We ran DFT-HSE06 on Cl3K2Tl (Immm) and found that its lowest zone-center optical phonon frequency (negative if imaginary) is 41.72 cm⁻¹. When IrPt2Ag (Pmmm) (on the lattice of IrPt2Cu) is calculated with DFT-PBEsol, the lowest zone-center optical phonon frequency (negative if imaginary) is 110.5 cm⁻¹. When InGaN2 (I-42d) is calculated with DFT-r2SCAN, the average volume per atom is 13.4 Å^3/atom. When BGa2InP4 (R3m) is calculated with DFT-PBEsol (remark: without LO-TO splitting), the maximum zone-center phonon frequency (no LO-TO splitting) is 707 cm⁻¹. We ran DFT-PBEsol on I4In2Pb (C2/m) and found that its density is 5.088 g/cc, its mean NN distance is 3.229 Å, its a is 17.58 Å, its b-axis length is 4.545 Å, its lattice angle β of the conventional cell is 118.8 degrees and its Pb-site bond length averaged over the 6 nearest neighbours is 3.210 Å. When NbO4Pb2 (I4/mmm) is calculated with PBEsol+DMFT, the largest persistent d-electron local moment in the paramagnet is 0.153 μ_B, the largest instantaneous d-electron local moment is 1.407 μ_B and the quasiparticle mass renormalization is 1.075. When AlNbO6Pb2 (P4/mmm) is calculated with DFT-HSE06 (remark: doubtful: it includes the strain energy of another functional's geometry), the ΔE_f is -2.15 eV atom⁻¹. We ran DFT-HSE06 on AuClCs2 (Cmcm) ((001)-plane biaxial strain: +1.2%) and found that its longest Cs–X distance (X = first-shell neighbor) is 3.692 Å and its lattice strain Δd/d_0 of the (001) planes is -1.014 %. When CdZn2SSe2 (Cm) (+3% uniaxial strain along [100], other dimensions held) is calculated with DFT-PBEsol, the lowest zone-center optical phonon frequency (negative if imaginary) is 54.33 cm⁻¹. When Sc2Se2Te (Immm) is calculated with DFT (LDA) (remark: doubtful: the gap is so narrow that the bands may be inverted), the m_e* is 0.36 m0. We ran HSE12s on InMgSc2 (Pmmm) and found that its elastic Debye temperature θ_D is 380.8 K. We ran DFT-PBEsol on BGa2P3 (P3m1) (-2.4% axial strain in the [0001] direction) and found that its calculated band gap is 0.76 eV. When Ge2Si (P3m1) is calculated with DFT-r2SCAN, the a is 3.950 Å, the lattice parameter c is 9.673 Å, the density is 4.404 g/cc, the mean NN distance is 2.407 Å, the minimum distance from Si to its nearest neighbors is 2.396 Å and the longest Si–X distance (X = first-shell neighbor) is 2.413 Å. When Ge3Y (Pm-3m) is calculated with DFT-HSE06, the K_0 is 76 GPa. When IrNiW6 (Pm-3) is calculated with DFT-PBEsol, the K_0 is 317 GPa. When ordered Mg0.5Hg0.5O (R-3m) is calculated with DFT (LDA), the ΔE_f is -1.99 eV atom⁻¹. When TaW3 (P2/m) is calculated with EAM (force field), the average volume per atom is 16.3 Å^3/atom. When ordered In0.75Al0.25As (P3m1) ((0001)-plane biaxial strain: +1.5%) is calculated with DFT-HSE06, the lowest zone-center optical phonon frequency (negative if imaginary) is 39.66 cm⁻¹. When Ru5Si4Ta (P4/mmm) (under 8 GPa) is calculated with DFT-r2SCAN, the volume change is -2.689 %. We ran AM05 on PbS3Sn (C2/m) (keeping the BaSnS3 lattice) and found that its calculated band gap is 0.41 eV. In experiments on unstrained PbS3Sn (orthorhombic, Pnma), the band gap is 1.05 eV. We ran AM05 on CoZn (Pm-3m) (remark: doubtful) and found that its maximum spin magnetic moment on a single atom is 0.643 μ_B. When CsAg2ScP2O8 (P-3m1) (on the lattice of CsK2ScP2O8) is calculated with r2SCAN+D3(BJ)-ATM, the calculated lowest direct band-gap energy E_dir is 2.803 eV. We ran DFT-HSE06 on ordered Mg0.75Zn0.25S (Cmmm) and found that its calculated lowest direct band-gap energy E_dir is 2.469 eV. We ran HSE06+BSE on SrCu2O2 (I41/amd) and found that its ground-state direct-exciton binding energy is 0.355 eV and its refractive index at 589 nm including excitonic effects is 2.556.